First-principles data

Q: What does r2SCAN meta-GGA give for the (011) facet of ferric antimonate (#13)?
A: The E_surf is 1.15 J/m2.

Task: estimate the r2SCAN meta-GGA result for the (111) facet of La2SiSb (#63) (remark: perhaps lowered by a distortion).
Answer: E_surf 0.57 J/m2

Task: estimate the r2SCAN meta-GGA result for the (010) facet of ordered In0.75Al0.25As (#38).
Answer: E_surf 0.76 J/m2

Q: What does r2SCAN meta-GGA give for the (11-1) facet of NaBiSiO5 (#15) (remark: perhaps lowered by a distortion)?
A: The E_surf is 0.89 J/m2.

Task: estimate the r2SCAN+rVV10 result for the (010) facet of Mg2SnGeP4 (#7).
Answer: E_surf 0.81 J/m2

Q: What does r2SCAN meta-GGA give for the (001) facet of TaAu2 (#129)?
A: The E_surf is 0.80 J/m2.

Q: What does r2SCAN meta-GGA give for the (01-1) surface of Ca13Pb2Ti15Tc2O48 (P1) (remark: perhaps lowered by a distortion)?
A: The E_surf is 1.22 J/m2.

Task: estimate the r2SCAN+rVV10 result for the (11-23) facet of Mg4Ge2Te3 (#194) (remark: perhaps lowered by a distortion).
Answer: E_surf 0.59 J/m2

Task: estimate the r2SCAN meta-GGA result for the (010) facet of HfTiN (#31).
Answer: E_surf 2.63 J/m2

Task: estimate the r2SCAN meta-GGA result for the (02-21) facet of Sc2Co3Ga (#166).
Answer: E_surf 1.90 J/m2

Q: What does r2SCAN meta-GGA give for the (021) surface of Sn9As6OS2 (Cm)?
A: The E_surf is 0.36 J/m2.

Q: What does r2SCAN meta-GGA give for the (102) surface of Cd2(SO4)S (I-42d)?
A: The E_surf is 0.37 J/m2.

Q: What does r2SCAN meta-GGA give for the (310) facet of Ba2CuGaS4 (#82)?
A: The E_surf is 0.45 J/m2.

Q: What does r2SCAN+rVV10 give for the (112) surface of TaIr2AlSb2 (I-42d)?
A: The E_surf is 1.76 J/m2.

Task: estimate the r2SCAN+D4 result for the (2-1-12) facet of Al2TaS6 (#162).
Answer: E_surf 0.30 J/m2

Q: What does r2SCAN meta-GGA give for the (110) surface of Mg2CdS3 (I4/mmm)?
A: The E_surf is 0.44 J/m2.

Task: estimate the r2SCAN+rVV10 result for the (001) surface of RbAg2NbS4 (I222).
Answer: E_surf 0.28 J/m2

Q: What does r2SCAN meta-GGA give for the (310) facet of V4N5 (#87)?
A: The E_surf is 1.08 J/m2.

Task: estimate the r2SCAN+rVV10 result for the (100) facet of Tl2Cd7Te10 (#5).
Answer: E_surf 0.39 J/m2

Q: What does r2SCAN meta-GGA give for the (01-18) facet of praseodymium orthoaluminate (#167)?
A: The E_surf is 1.72 J/m2.

Q: What does r2SCAN meta-GGA give for the (100) facet of TlLa16Ir15O48 (#2) (remark: may be polar)?
A: The E_surf is 1.24 J/m2.

Q: What does r2SCAN meta-GGA give for the (001) facet of Li5TaO5 (#12)?
A: The E_surf is 0.77 J/m2.

Q: What does r2SCAN meta-GGA give for the (100) facet of TaVO4 (#119) (remark: may be polar)?
A: The E_surf is 1.13 J/m2.

Q: What does r2SCAN meta-GGA give for the (109) facet of Co3NiPt5 (#107)?
A: The E_surf is 1.78 J/m2.